Relaxed structures from a DFT study of the etch step (*O)3Si(OSi(CH3)3) + HCl(g) → (*O)3SiCl + Si(CH3)3(OH)(g) (HCl replacing OSi(CH3)3) on amorphous SiO2 with 2.1 OSiMe3 and 2.1 OH per nm²

They can include metastable forms, forms that only their symmetry keeps from distorting, and reference structures, such as a clean host or a free molecule. Many lattices were held, and may come from another functional. Learned potentials proposed many of the starting structures, and made any amorphous part.

A slab (9 C, 1 Cl, 37 H, 60 O and 32 Si atoms), relaxed in r2SCAN+rVV10 with the first 34 atoms held:
139
Lattice="12.0481 0 0 -0.1842 12.0409 0 0 0 27.5" pbc="T T F"
H 6.495 8.504 6
H 1.397 2.37 6.221
H 5.891 4.253 6.189
H 11.44 11.547 6.235
O 0.269 11.591 6.618
O 0.771 2.226 6.933
O 8.161 3.645 7.092
H 10.633 4.226 7.212
Si 6.606 3.958 7.436
Si 6.571 8.685 7.449
Si 0.771 0.764 7.654
O 7.192 10.182 7.743
H 2.94 4.14 7.884
Si 9.444 3.98 8.027
O 5.941 2.668 8.148
O 7.549 7.546 8.092
O 5.076 8.57 8.086
O 2.237 0.405 8.21
O 6.488 5.182 8.481
O 9.145 0.083 8.704
O 11.695 0.874 8.784
O 9.067 5.368 8.81
O 3.884 10.753 8.875
O 9.703 2.679 8.951
Si 7.654 6.183 8.968
Si 7.948 10.878 9
Si 3.326 0.06 9.347
Si 10.2 1.178 9.301
Si 4.285 9.267 9.312
O 8.806 9.659 9.647
O 2.968 8.441 9.835
O 6.863 11.426 10.101
O 5.329 9.28 10.562
O 2.308 11.819 10.685
Si 3.018 4.304 9.33
O 3.031 5.899 9.459
O 4.474 1.162 9.662
Si 5.365 2.515 9.665
O 4.38 3.742 9.994
O 1.802 3.618 10.162
O 7.281 6.46 10.509
Si 2.852 7.021 10.577
O 6.544 2.628 10.786
O 10.363 1.101 10.906
Si 9.189 9.456 11.215
O 1.407 6.768 11.274
O 10.682 9.974 11.477
O 11.729 3.291 11.576
O 4.132 7.038 11.589
Si 1.299 3.327 11.674
O 8.988 7.947 11.723
Si 7.109 11.494 11.705
O 9.054 3.169 11.807
Si 10.466 2.354 11.941
Si 4.973 8.402 11.92
O 7.976 0.864 12.022
Si 7.611 2.436 11.993
Si 7.644 7.064 11.955
Si 2.007 0.29 12.135
O 8.164 10.345 12.108
O 1.948 1.926 12.217
O 0.334 11.783 12.353
O 6.408 7.972 12.522
O 1.684 4.574 12.678
O 5.868 11.358 12.736
Si 1.173 6.145 12.764
Si 11.428 10.566 12.781
O 4 9.284 12.857
O 7.923 5.895 13.015
O 2.766 11.647 13.267
O 10.789 1.813 13.431
O 11.755 6.187 13.428
O 0.24 9.324 13.354
O 7.062 2.76 13.485
O 2.025 7.2 13.686
O 10.344 11.218 13.815
Si 3.383 10.303 13.953
H 7.855 10.155 14.247
Si 1.198 8.457 14.339
Si 5.954 11.317 14.39
Si 10.294 0.666 14.463
Si 8.55 5.866 14.51
H -0.02 4.382 14.623
O 9.756 6.948 14.599
O 8.738 0.989 14.745
Si 7.379 1.867 14.82
O 9.225 4.41 14.782
H 2.549 3.369 14.932
O 2.294 9.519 14.869
O 7.17 10.381 14.889
O 6.196 0.781 14.977
O 4.56 10.74 14.952
Si 11.267 6.535 15.073
H 1.226 2.243 15.316
O -0.012 4.915 15.435
O 0.235 7.776 15.443
H 8.798 3.923 15.506
O 7.374 6.229 15.574
C 1.938 2.961 15.741
O 11.123 0.755 15.838
H 10.717 9.617 15.971
O 7.436 2.829 16.107
H 7.686 6.744 16.326
H 2.595 2.39 16.405
H 2.738 6.052 16.444
H 9.186 10.28 16.554
H 4.518 3.747 16.679
Si 1.04 4.274 16.697
H 1.351 11.172 16.731
C 10.248 10.153 16.796
H 5.574 5.143 16.909
C 2.071 5.705 17.239
Cl 10.584 6.414 17.204
Si 11.043 11.786 17.173
C 5.26 4.194 17.348
H 5.35 0.984 17.604
H 11.201 3.002 17.564
Si 6.703 3.058 17.593
H 1.435 6.537 17.552
C 0.804 11.624 17.564
H 10.309 9.499 17.671
H 1.442 0.556 17.775
C 0.001 3.519 18.02
H 2.691 5.411 18.089
H 9.291 0.842 18.222
C 6.134 1.407 18.239
H 8.424 4.723 18.211
H 6.948 0.678 18.286
H 4.77 4.397 18.305
H 0.957 10.987 18.441
C 10.269 0.505 18.581
H 0.59 2.773 18.565
C 7.997 3.829 18.677
H 11.664 4.255 18.726
H 8.82 3.138 18.878
H 10.762 1.352 19.059
H 5.729 1.513 19.25
H 9.903 11.786 19.347
H 7.572 4.126 19.641

A slab (9 C, 1 Cl, 37 H, 60 O and 32 Si atoms), relaxed in r2SCAN+rVV10 with the first 34 atoms held:
139
Lattice="12.0481 0 0 -0.1842 12.0409 0 0 0 27.5" pbc="T T F"
H 6.495 8.504 6
H 1.397 2.37 6.221
H 5.891 4.253 6.189
H 11.44 11.547 6.235
O 0.269 11.591 6.618
O 0.771 2.226 6.933
O 8.161 3.645 7.092
H 10.633 4.226 7.212
Si 6.606 3.958 7.436
Si 6.571 8.685 7.449
Si 0.771 0.764 7.654
O 7.192 10.182 7.743
H 2.94 4.14 7.884
Si 9.444 3.98 8.027
O 5.941 2.668 8.148
O 7.549 7.546 8.092
O 5.076 8.57 8.086
O 2.237 0.405 8.21
O 6.488 5.182 8.481
O 9.145 0.083 8.704
O 11.695 0.874 8.784
O 9.067 5.368 8.81
O 3.884 10.753 8.875
O 9.703 2.679 8.951
Si 7.654 6.183 8.968
Si 7.948 10.878 9
Si 3.326 0.06 9.347
Si 10.2 1.178 9.301
Si 4.285 9.267 9.312
O 8.806 9.659 9.647
O 2.968 8.441 9.835
O 6.863 11.426 10.101
O 5.329 9.28 10.562
O 2.308 11.819 10.685
Si 3.019 4.304 9.33
O 3.032 5.899 9.458
O 4.474 1.162 9.662
Si 5.365 2.515 9.665
O 4.381 3.742 9.994
O 1.804 3.621 10.165
O 7.282 6.459 10.509
Si 2.853 7.021 10.577
O 6.545 2.627 10.785
O 10.363 1.103 10.907
Si 9.188 9.457 11.215
O 1.408 6.765 11.275
O 10.681 9.977 11.476
O 11.729 3.291 11.577
O 4.132 7.038 11.589
Si 1.299 3.328 11.677
O 8.989 7.948 11.724
Si 7.107 11.495 11.705
O 9.053 3.17 11.808
Si 10.465 2.355 11.942
Si 4.973 8.401 11.92
O 7.976 0.864 12.026
Si 7.61 2.436 11.993
Si 7.646 7.063 11.955
Si 2.008 0.29 12.136
O 8.16 10.344 12.108
O 1.947 1.926 12.219
O 0.335 11.781 12.357
O 6.409 7.971 12.522
O 1.684 4.574 12.682
O 5.865 11.361 12.735
Si 1.174 6.146 12.766
Si 11.422 10.57 12.783
O 4.001 9.284 12.857
O 7.928 5.894 13.013
O 2.769 11.649 13.266
O 10.787 1.816 13.433
O 11.757 6.185 13.432
O 0.225 9.326 13.365
O 7.054 2.764 13.482
O 2.023 7.206 13.685
O 10.33 11.225 13.806
Si 3.383 10.303 13.952
H 7.85 10.158 14.238
Si 1.193 8.459 14.342
Si 5.951 11.321 14.389
Si 10.284 0.671 14.464
Si 8.548 5.865 14.511
H -0.001 4.388 14.624
O 9.757 6.944 14.603
O 8.732 1.007 14.753
Si 7.367 1.878 14.822
O 9.219 4.407 14.784
O 2.29 9.523 14.867
O 7.172 10.39 14.885
O 6.191 0.785 14.976
H 2.553 3.367 14.961
O 4.56 10.738 14.952
Si 11.268 6.533 15.077
H 1.222 2.242 15.32
O -0.011 4.914 15.441
O 0.236 7.773 15.449
H 8.794 3.927 15.515
O 7.369 6.229 15.571
O 11.113 0.742 15.84
C 1.93 2.955 15.759
H 10.66 9.605 15.932
O 7.407 2.846 16.105
H 7.676 6.759 16.315
H 2.577 2.378 16.428
H 2.721 6.042 16.486
H 9.134 10.271 16.526
H 4.51 3.78 16.738
Si 1.023 4.264 16.714
H 1.309 11.119 16.738
C 10.195 10.134 16.765
H 5.565 5.166 17.024
Cl 10.582 6.409 17.208
Si 11.004 11.755 17.164
C 2.052 5.687 17.275
C 5.256 4.197 17.421
H 11.181 2.971 17.545
H 5.311 1.007 17.633
Si 6.703 3.054 17.609
H 1.417 6.516 17.597
H 10.255 9.469 17.632
C 0.759 11.567 17.571
H 1.403 0.493 17.796
C -0.033 3.497 18.018
H 2.672 5.383 18.123
H 6.936 0.649 18.216
H 9.251 0.816 18.201
C 6.137 1.396 18.236
H 8.44 4.703 18.224
H 4.773 4.356 18.391
H 0.898 10.92 18.443
C 10.224 0.474 18.567
H 0.554 2.757 18.572
C 8.013 3.806 18.685
H 11.609 4.227 18.717
H 8.836 3.11 18.873
H 10.719 1.318 19.05
H 5.792 1.479 19.272
H 9.849 11.754 19.331
H 7.597 4.096 19.655

A slab (9 C, 1 Cl, 37 H, 60 O and 32 Si atoms), relaxed in r2SCAN+rVV10 with the first 34 atoms held:
139
Lattice="12.0481 0 0 -0.1842 12.0409 0 0 0 27.5" pbc="T T F"
H 6.495 8.504 6
H 1.397 2.37 6.221
H 5.891 4.253 6.189
H 11.44 11.547 6.235
O 0.269 11.591 6.618
O 0.771 2.226 6.933
O 8.161 3.645 7.092
H 10.633 4.226 7.212
Si 6.606 3.958 7.436
Si 6.571 8.685 7.449
Si 0.771 0.764 7.654
O 7.192 10.182 7.743
H 2.94 4.14 7.884
Si 9.444 3.98 8.027
O 5.941 2.668 8.148
O 7.549 7.546 8.092
O 5.076 8.57 8.086
O 2.237 0.405 8.21
O 6.488 5.182 8.481
O 9.145 0.083 8.704
O 11.695 0.874 8.784
O 9.067 5.368 8.81
O 3.884 10.753 8.875
O 9.703 2.679 8.951
Si 7.654 6.183 8.968
Si 7.948 10.878 9
Si 3.326 0.06 9.347
Si 10.2 1.178 9.301
Si 4.285 9.267 9.312
O 8.806 9.659 9.647
O 2.968 8.441 9.835
O 6.863 11.426 10.101
O 5.329 9.28 10.562
O 2.308 11.819 10.685
Si 3.001 4.293 9.328
O 2.97 5.888 9.475
O 4.473 1.168 9.666
Si 5.362 2.526 9.673
O 4.379 3.758 9.985
O 1.799 3.555 10.13
O 7.33 6.432 10.535
Si 2.833 7.023 10.587
O 6.517 2.652 10.831
O 10.345 1.092 10.904
Si 9.206 9.486 11.214
O 1.405 6.794 11.326
O 10.689 10.029 11.479
O 11.736 3.271 11.559
O 4.137 7.024 11.573
Si 1.307 3.307 11.658
O 9.014 7.975 11.722
Si 7.107 11.49 11.703
O 9.049 3.181 11.781
Si 10.458 2.358 11.921
Si 4.965 8.394 11.907
O 7.935 0.874 12.039
Si 7.611 2.451 12.018
Si 7.668 7.092 11.966
Si 2.031 0.292 12.14
O 8.195 10.38 12.108
O 1.964 1.918 12.219
O 0.365 11.782 12.397
O 6.414 8.004 12.488
O 1.736 4.566 12.605
O 5.865 11.3 12.725
Si 1.225 6.1 12.801
Si 11.449 10.566 12.799
O 3.972 9.245 12.854
O 7.95 6.047 13.154
O 2.82 11.644 13.245
O 0.23 9.279 13.309
O 10.728 1.807 13.406
O 11.768 6.074 13.446
O 7.174 2.767 13.559
O 1.995 7.211 13.719
Si 3.378 10.284 13.942
O 10.428 11.197 13.909
Si 1.176 8.47 14.35
Si 5.952 11.259 14.373
Si 10.343 0.673 14.487
H 8.034 10.464 14.564
Si 8.227 6.415 14.734
O 8.756 0.84 14.753
Si 7.436 1.784 14.843
O 9.713 7.118 14.784
O 6.22 0.724 14.933
H 5.144 4.941 14.859
Si 11.221 6.606 14.897
O 2.247 9.562 14.859
O 7.142 10.27 14.88
O 4.576 10.663 14.944
H 7.085 8.359 15.099
H 2.176 0.63 15.286
O 7.13 7.422 15.344
O 0.147 7.809 15.428
O 2.226 4.897 15.472
O 8.356 5.106 15.63
H 7.767 4.34 15.687
H 3.966 7.571 15.719
O 11.147 0.921 15.835
H 1.88 2.303 15.765
H 4.872 3.465 15.801
C 4.956 4.553 15.867
H 1.348 4.784 15.855
C 1.921 1.272 16.133
O 7.472 2.659 16.187
Cl 11.304 5.095 16.278
H 5.82 4.806 16.486
Si 3.413 5.314 16.553
H 0.285 10.34 16.606
C 3.652 7.156 16.681
H 2.751 1.207 16.845
Si 0.33 0.752 16.934
H 2.748 7.681 17.005
H 4.446 7.385 17.399
C 0.169 11.01 17.461
H 7.555 11.847 17.533
H 9.317 0.598 17.577
H 5.171 1.396 17.775
Si 7.48 2.253 17.821
C 8.317 0.602 18.014
H 11.285 10.739 17.967
H 11.959 2.91 18.083
H 0.996 10.806 18.149
H 2.783 3.555 18.207
C 2.929 4.639 18.23
H 5.194 3.074 18.334
H 9.416 3.7 18.292
C 11.996 1.858 18.38
C 5.718 2.118 18.39
H 7.909 4.587 18.499
H 1.99 5.095 18.563
C 8.394 3.622 18.672
H 11.042 1.606 18.852
H 3.683 4.862 18.992
H 8.406 0.346 19.075
H 0.728 1.763 19.142
H 5.677 1.772 19.428
H 8.444 3.453 19.752

A slab (9 C, 1 Cl, 37 H, 60 O and 32 Si atoms), relaxed in r2SCAN+rVV10 with the first 34 atoms held:
139
Lattice="12.0481 0 0 -0.1842 12.0409 0 0 0 27.5" pbc="T T F"
H 6.495 8.504 6
H 1.397 2.37 6.221
H 5.891 4.253 6.189
H 11.44 11.547 6.235
O 0.269 11.591 6.618
O 0.771 2.226 6.933
O 8.161 3.645 7.092
H 10.633 4.226 7.212
Si 6.606 3.958 7.436
Si 6.571 8.685 7.449
Si 0.771 0.764 7.654
O 7.192 10.182 7.743
H 2.94 4.14 7.884
Si 9.444 3.98 8.027
O 5.941 2.668 8.148
O 7.549 7.546 8.092
O 5.076 8.57 8.086
O 2.237 0.405 8.21
O 6.488 5.182 8.481
O 9.145 0.083 8.704
O 11.695 0.874 8.784
O 9.067 5.368 8.81
O 3.884 10.753 8.875
O 9.703 2.679 8.951
Si 7.654 6.183 8.968
Si 7.948 10.878 9
Si 3.326 0.06 9.347
Si 10.2 1.178 9.301
Si 4.285 9.267 9.312
O 8.806 9.659 9.647
O 2.968 8.441 9.835
O 6.863 11.426 10.101
O 5.329 9.28 10.562
O 2.308 11.819 10.685
Si 3.005 4.296 9.327
O 2.984 5.891 9.464
O 4.473 1.167 9.666
Si 5.363 2.524 9.674
O 4.377 3.755 9.988
O 1.798 3.569 10.136
O 7.332 6.432 10.535
Si 2.836 7.021 10.581
O 6.516 2.652 10.832
O 10.346 1.097 10.904
Si 9.207 9.486 11.214
O 1.402 6.776 11.305
O 10.689 10.034 11.475
O 11.738 3.272 11.57
O 4.136 7.021 11.571
Si 1.308 3.307 11.66
O 9.015 7.976 11.723
Si 7.107 11.488 11.703
O 9.047 3.18 11.789
Si 10.457 2.357 11.928
Si 4.966 8.392 11.906
O 7.931 0.873 12.042
Si 7.608 2.451 12.021
Si 7.672 7.089 11.969
Si 2.03 0.29 12.14
O 8.197 10.38 12.107
O 1.975 1.922 12.222
O 0.359 11.794 12.393
O 6.414 7.999 12.488
O 1.75 4.564 12.62
O 5.862 11.291 12.719
Si 1.207 6.105 12.786
O 3.968 9.243 12.847
Si 11.447 10.573 12.795
O 7.956 6.042 13.153
O 2.816 11.64 13.245
O 0.24 9.292 13.297
O 10.728 1.805 13.411
O 11.758 6.074 13.423
O 7.161 2.768 13.559
O 1.99 7.209 13.701
Si 3.375 10.277 13.939
O 10.422 11.199 13.903
Si 1.169 8.466 14.342
Si 5.95 11.248 14.367
Si 10.334 0.672 14.491
H 2.757 4.395 14.64
H 8.035 10.459 14.559
Si 8.244 6.394 14.737
O 8.747 0.848 14.752
Si 7.422 1.782 14.844
O 9.73 7.08 14.795
O 6.209 0.716 14.917
Si 11.241 6.563 14.91
O 2.249 9.55 14.855
O 7.144 10.266 14.876
O 4.575 10.652 14.94
H 7.109 8.343 15.1
H 2.103 0.727 15.198
H 5.308 5.341 15.239
O 7.145 7.405 15.343
O 2.321 4.823 15.382
O 0.141 7.806 15.41
O 8.358 5.07 15.616
H 7.711 4.36 15.725
O 11.128 0.902 15.847
H 1.805 2.362 15.817
H 5.114 3.739 15.983
C 1.887 1.307 16.099
H 3.63 7.678 16.084
O 7.423 2.642 16.197
C 5.035 4.815 16.161
Cl 11.398 5.063 16.255
H 0.31 10.329 16.55
Si 3.303 5.287 16.644
H 2.751 1.202 16.764
Si 0.328 0.733 16.927
H 5.774 5.094 16.918
C 3.205 7.121 16.923
H 2.177 7.461 17.084
C 0.206 10.984 17.418
H 9.274 0.527 17.55
H 7.506 11.788 17.468
H 5.136 1.378 17.771
Si 7.454 2.196 17.822
H 3.784 7.389 17.814
H 11.336 10.694 17.939
C 8.267 0.529 17.973
H 11.886 2.85 18.11
H 2.723 3.337 18.086
H 1.05 10.777 18.084
C 2.704 4.425 18.185
H 9.411 3.624 18.262
C 11.986 1.8 18.397
C 5.697 2.066 18.411
H 5.182 3.029 18.406
H 1.673 4.722 18.402
H 7.917 4.502 18.571
C 8.407 3.53 18.684
H 11.059 1.49 18.889
H 8.343 0.249 19.029
H 0.742 1.74 19.137
H 3.314 4.698 19.053
H 5.663 1.672 19.432
H 8.504 3.321 19.754

A slab (9 C, 1 Cl, 37 H, 60 O and 32 Si atoms), relaxed in r2SCAN+rVV10 with the first 34 atoms held:
139
Lattice="12.0481 0 0 -0.1842 12.0409 0 0 0 27.5" pbc="T T F"
H 6.495 8.504 6
H 1.397 2.37 6.221
H 5.891 4.253 6.189
H 11.44 11.547 6.235
O 0.269 11.591 6.618
O 0.771 2.226 6.933
O 8.161 3.645 7.092
H 10.633 4.226 7.212
Si 6.606 3.958 7.436
Si 6.571 8.685 7.449
Si 0.771 0.764 7.654
O 7.192 10.182 7.743
H 2.94 4.14 7.884
Si 9.444 3.98 8.027
O 5.941 2.668 8.148
O 7.549 7.546 8.092
O 5.076 8.57 8.086
O 2.237 0.405 8.21
O 6.488 5.182 8.481
O 9.145 0.083 8.704
O 11.695 0.874 8.784
O 9.067 5.368 8.81
O 3.884 10.753 8.875
O 9.703 2.679 8.951
Si 7.654 6.183 8.968
Si 7.948 10.878 9
Si 3.326 0.06 9.347
Si 10.2 1.178 9.301
Si 4.285 9.267 9.312
O 8.806 9.659 9.647
O 2.968 8.441 9.835
O 6.863 11.426 10.101
O 5.329 9.28 10.562
O 2.308 11.819 10.685
Si 3.015 4.296 9.33
O 3.022 5.893 9.448
O 4.475 1.161 9.661
Si 5.366 2.515 9.669
O 4.384 3.745 9.992
O 1.805 3.603 10.162
O 7.322 6.43 10.535
Si 2.857 7.016 10.567
O 6.536 2.619 10.806
O 10.334 1.087 10.907
Si 9.205 9.472 11.21
O 1.415 6.782 11.269
O 10.691 10.009 11.462
O 11.738 3.25 11.567
O 4.145 7.019 11.569
Si 1.306 3.316 11.682
O 9.007 7.963 11.724
Si 7.103 11.476 11.7
O 9.047 3.163 11.792
Si 10.459 2.343 11.939
Si 4.961 8.396 11.908
Si 7.608 2.433 12.012
Si 7.66 7.084 11.968
Si 2.013 0.294 12.14
O 7.93 0.852 12.083
O 8.185 10.358 12.101
O 1.982 1.928 12.224
O 0.321 11.833 12.364
O 6.408 7.997 12.501
O 1.691 4.581 12.653
Si 1.164 6.13 12.741
O 5.844 11.26 12.691
O 3.95 9.243 12.838
Si 11.417 10.607 12.776
O 7.94 6.031 13.153
O 11.693 6.181 13.307
O 0.257 9.369 13.312
O 2.763 11.623 13.267
O 10.723 1.816 13.437
O 7.118 2.785 13.522
O 1.948 7.188 13.712
O 10.31 11.229 13.813
Si 3.359 10.266 13.946
Si 1.15 8.481 14.339
Si 5.947 11.225 14.336
H 8.01 10.347 14.403
Si 10.291 0.678 14.498
Si 8.279 6.345 14.726
Si 7.345 1.837 14.843
O 9.723 7.082 14.793
O 7.147 10.237 14.826
O 6.212 0.694 14.865
O 8.745 1.015 14.873
Si 11.246 6.568 14.851
O 2.272 9.504 14.88
O 4.574 10.643 14.928
H 7.067 8.262 15.061
O 7.162 7.347 15.379
O 0.098 7.842 15.383
H 4.474 4.215 15.522
O 8.417 5.037 15.621
H 7.814 4.281 15.712
O 11.185 0.72 15.822
O 11.513 5.314 15.792
O 7.135 2.766 16.138
H 10.385 9.681 16.197
H 5.513 5.416 16.309
H 1.904 3.606 16.5
C 4.912 4.517 16.48
H 4.282 1.359 16.645
H 0.47 2.577 16.589
H 8.965 10.57 16.781
H 1.2 10.822 16.761
C 10.01 10.324 16.999
C 1.02 3.371 17.102
H 4.09 4.801 17.146
H 7.306 7.481 17.118
Si 5.906 3.144 17.241
Si 11.044 11.854 17.232
Si -0.035 4.886 17.319
H 1.843 6.506 17.423
C 4.85 1.644 17.534
H 1.567 0.306 17.634
C 0.775 11.44 17.557
H 5.441 0.777 17.845
H 9.858 3.814 17.85
H 10.004 9.725 17.916
C 0.975 6.271 18.047
H 1.368 2.981 18.064
H 0.388 7.187 18.155
H 9.504 1.197 18.332
H 4.135 1.861 18.335
C 10.48 4.581 18.319
H 9.88 5.495 18.377
Cl 7.459 7.566 18.419
H 0.88 10.886 18.495
C 10.517 0.867 18.586
H 7.414 4.564 18.575
H 11.122 1.759 18.763
C 6.779 3.696 18.776
H 1.345 5.991 19.039
H 7.409 2.902 19.188
H 10.705 4.262 19.341
H 10.459 0.307 19.524
H 6.059 3.987 19.547

A slab (9 C, 1 Cl, 37 H, 60 O and 32 Si atoms), relaxed in r2SCAN+rVV10 with the first 34 atoms held:
139
Lattice="12.0481 0 0 -0.1842 12.0409 0 0 0 27.5" pbc="T T F"
H 6.495 8.504 6
H 1.397 2.37 6.221
H 5.891 4.253 6.189
H 11.44 11.547 6.235
O 0.269 11.591 6.618
O 0.771 2.226 6.933
O 8.161 3.645 7.092
H 10.633 4.226 7.212
Si 6.606 3.958 7.436
Si 6.571 8.685 7.449
Si 0.771 0.764 7.654
O 7.192 10.182 7.743
H 2.94 4.14 7.884
Si 9.444 3.98 8.027
O 5.941 2.668 8.148
O 7.549 7.546 8.092
O 5.076 8.57 8.086
O 2.237 0.405 8.21
O 6.488 5.182 8.481
O 9.145 0.083 8.704
O 11.695 0.874 8.784
O 9.067 5.368 8.81
O 3.884 10.753 8.875
O 9.703 2.679 8.951
Si 7.654 6.183 8.968
Si 7.948 10.878 9
Si 3.326 0.06 9.347
Si 10.2 1.178 9.301
Si 4.285 9.267 9.312
O 8.806 9.659 9.647
O 2.968 8.441 9.835
O 6.863 11.426 10.101
O 5.329 9.28 10.562
O 2.308 11.819 10.685
Si 3.012 4.292 9.331
O 3 5.889 9.459
O 4.474 1.164 9.663
Si 5.371 2.517 9.677
O 4.386 3.75 9.99
O 1.806 3.587 10.16
O 7.314 6.427 10.533
Si 2.85 7.018 10.574
O 6.526 2.629 10.833
O 10.337 1.083 10.906
Si 9.209 9.472 11.208
O 1.412 6.789 11.292
O 10.705 9.983 11.458
O 11.735 3.251 11.567
O 4.143 7.021 11.57
Si 1.303 3.306 11.678
O 9.003 7.961 11.714
Si 7.108 11.478 11.701
O 9.049 3.161 11.8
Si 10.457 2.338 11.938
Si 4.956 8.401 11.907
Si 7.605 2.437 12.042
Si 7.651 7.093 11.96
Si 2.018 0.286 12.143
O 7.929 0.855 12.077
O 8.201 10.368 12.099
O 1.972 1.918 12.228
O 0.334 11.801 12.364
O 6.406 8.012 12.494
O 1.696 4.569 12.651
O 5.851 11.251 12.691
Si 1.177 6.116 12.757
O 3.942 9.243 12.837
Si 11.437 10.572 12.772
O 7.919 6.057 13.162
O 11.71 6.146 13.348
O 0.271 9.326 13.307
O 2.771 11.625 13.272
O 10.739 1.797 13.429
O 7.161 2.778 13.567
O 1.967 7.162 13.736
O 10.344 11.191 13.82
Si 3.368 10.269 13.95
Si 1.173 8.464 14.345
Si 5.955 11.24 14.339
Si 10.32 0.647 14.484
H 8.033 10.403 14.459
Si 8.25 6.454 14.714
O 9.708 7.18 14.722
O 8.769 0.937 14.842
Si 11.208 6.61 14.847
O 7.154 10.248 14.831
O 6.224 0.706 14.857
Si 7.399 1.82 14.886
O 2.281 9.502 14.885
O 4.586 10.642 14.928
H 7.06 8.386 15.031
H 4.625 3.943 15.349
O 7.142 7.465 15.345
O 0.122 7.821 15.396
O 8.236 5.145 15.644
O 11.228 0.725 15.799
O 11.256 5.368 15.859
H 9.081 4.822 15.975
H 5.55 5.297 16.022
H 10.535 9.684 16.191
O 7.295 2.623 16.254
H 1.814 3.777 16.301
C 5.002 4.387 16.277
H 0.453 2.66 16.462
H 9.101 10.503 16.837
H 1.331 10.938 16.767
H 4.492 1.276 16.879
H 4.134 4.679 16.88
C 0.994 3.469 16.96
C 10.164 10.304 17.011
H 7.358 7.629 17.09
Si 6.054 3.182 17.227
Si 11.131 11.88 17.219
Si 11.932 4.91 17.323
H 1.706 6.598 17.431
C 0.882 11.559 17.547
H 1.631 0.454 17.595
C 5.017 1.716 17.731
H 1.443 3.069 17.875
H 9.843 3.719 17.947
H 10.219 9.702 17.923
C 0.85 6.32 18.052
H 5.627 0.929 18.186
H 0.231 7.211 18.185
H 9.543 1.187 18.288
C 10.473 4.495 18.393
H 7.424 4.842 18.442
Cl 7.631 7.753 18.367
H 4.266 2.02 18.468
H 9.851 5.386 18.54
H 1.017 11.039 18.5
C 10.554 0.871 18.563
C 6.841 3.959 18.713
H 11.145 1.768 18.764
H 1.235 6.031 19.036
H 7.5 3.254 19.23
H 10.772 4.138 19.383
H 6.075 4.281 19.426
H 10.484 0.301 19.495

A slab (9 C, 1 Cl, 37 H, 60 O and 32 Si atoms), relaxed in r2SCAN+rVV10 with the first 34 atoms held:
139
Lattice="12.0481 0 0 -0.1842 12.0409 0 0 0 27.5" pbc="T T F"
H 6.495 8.504 6
H 1.397 2.37 6.221
H 5.891 4.253 6.189
H 11.44 11.547 6.235
O 0.269 11.591 6.618
O 0.771 2.226 6.933
O 8.161 3.645 7.092
H 10.633 4.226 7.212
Si 6.606 3.958 7.436
Si 6.571 8.685 7.449
Si 0.771 0.764 7.654
O 7.192 10.182 7.743
H 2.94 4.14 7.884
Si 9.444 3.98 8.027
O 5.941 2.668 8.148
O 7.549 7.546 8.092
O 5.076 8.57 8.086
O 2.237 0.405 8.21
O 6.488 5.182 8.481
O 9.145 0.083 8.704
O 11.695 0.874 8.784
O 9.067 5.368 8.81
O 3.884 10.753 8.875
O 9.703 2.679 8.951
Si 7.654 6.183 8.968
Si 7.948 10.878 9
Si 3.326 0.06 9.347
Si 10.2 1.178 9.301
Si 4.285 9.267 9.312
O 8.806 9.659 9.647
O 2.968 8.441 9.835
O 6.863 11.426 10.101
O 5.329 9.28 10.562
O 2.308 11.819 10.685
Si 3.016 4.289 9.33
O 3.006 5.886 9.454
O 4.474 1.163 9.662
Si 5.367 2.515 9.671
O 4.389 3.749 9.99
O 1.812 3.576 10.152
O 7.318 6.426 10.531
Si 2.845 7.017 10.564
O 6.532 2.614 10.816
O 10.328 1.079 10.906
Si 9.201 9.472 11.213
O 1.395 6.79 11.259
O 11.733 3.24 11.543
O 10.682 10.01 11.497
O 4.131 7.021 11.568
Si 1.3 3.297 11.668
O 9.007 7.961 11.711
Si 7.1 11.479 11.702
O 9.044 3.161 11.791
Si 10.454 2.339 11.931
Si 4.967 8.389 11.903
Si 7.606 2.432 12.021
Si 7.665 7.075 11.965
Si 2.011 0.279 12.145
O 7.932 0.85 12.09
O 8.179 10.357 12.106
O 1.97 1.913 12.228
O 0.325 11.807 12.38
O 6.411 7.99 12.49
O 1.67 4.574 12.63
Si 1.138 6.115 12.718
O 5.843 11.268 12.698
O 3.965 9.232 12.847
Si 11.415 10.595 12.814
O 7.965 6.029 13.142
O 11.673 6.164 13.296
O 2.761 11.603 13.271
O 10.73 1.815 13.425
O 0.242 9.344 13.35
O 7.126 2.776 13.536
O 1.953 7.151 13.698
O 10.333 11.236 13.871
Cl 4.834 4.832 13.975
H 3.99 5.798 14.045
Si 3.367 10.252 13.95
Si 1.156 8.443 14.347
H 7.991 10.305 14.324
Si 5.955 11.226 14.343
Si 10.312 0.705 14.517
Si 8.244 6.379 14.725
Si 11.204 6.549 14.832
O 9.702 7.119 14.785
O 7.164 10.248 14.825
O 6.235 0.686 14.893
O 8.77 1.045 14.905
Si 7.356 1.844 14.866
O 2.291 9.463 14.879
O 4.578 10.647 14.934
H 7.063 8.281 15.127
O 7.118 7.343 15.362
O 0.13 7.759 15.387
O 8.418 5.041 15.581
H 7.749 4.351 15.706
O 11.228 0.811 15.825
O 11.399 5.278 15.779
H 3.99 2.722 15.951
O 7.114 2.779 16.153
H 11.069 9.786 16.45
H 0.698 10.334 16.632
H 4.384 1.198 16.765
H 5.585 5.366 16.84
C 4.347 2.284 16.887
H 1.484 3.701 17.146
C 11.748 10.368 17.079
H 10.331 2.881 17.159
Si 11.353 0.069 17.314
Si 5.993 2.979 17.398
Si 11.48 5.042 17.422
H 1.865 5.39 17.499
H 8.792 11.482 17.52
H 1.52 1.043 17.741
H 3.611 2.515 17.664
C 5.903 4.804 17.722
H 9.243 4.12 17.78
C 1.198 4.561 17.759
C 10.255 3.717 17.859
H 6.868 5.21 18.038
H 10.047 6.977 18.005
H 11.807 9.858 18.046
C 9.667 0.061 18.103
H 11.759 7.417 18.087
H 9.241 1.063 18.17
C 0.577 1 18.296
C 11.04 6.623 18.304
H 0.277 2.021 18.53
H 5.18 4.999 18.522
H 6.758 1.012 18.706
H 1.376 4.304 18.807
C 6.631 2.082 18.895
H 10.402 3.336 18.874
H 9.526 11.683 19.113
H 0.773 0.479 19.239
H 7.593 2.483 19.226
H 11.022 6.467 19.387
H 5.922 2.191 19.722
